First-principles data

Crystal & System & Theory & Remark & Dissolution energy of bixbyite Gd2O3 with displaced host cations forming monoclinic HfO2 [eV per Gd] \\
\hline
slab model of the orthorhombic Pca21 HfO2 (100) surface (free-standing, 6 cation layers) & polar axis c, 1×2 cell, bare, doped with 2 Gd for Hf and 1 O vacancy per 51 Å² cell, dopants in the middle layers & one-shot HSE06 on r2SCAN+rVV10 orbitals and geometries & not checked against measurements; the doped film is only metastable & 0.723 \\
slab model of the orthorhombic Pca21 Hf0.5Zr0.5O2 (001) surface (free-standing, 6 cation layers) & polar axis c, Hf and Zr in alternate planes, 1×2 cell, with 2 × (OH⁻ added on the positive face and H⁺ added on the negative face), doped with 2 Gd for Hf and 1 O vacancy per 53 Å² cell, dopants in the outermost cation layer at the polarization's positive face & LDA on r2SCAN+rVV10 geometries & not checked against measurements; includes a lasting rearrangement of the host & -0.386 \\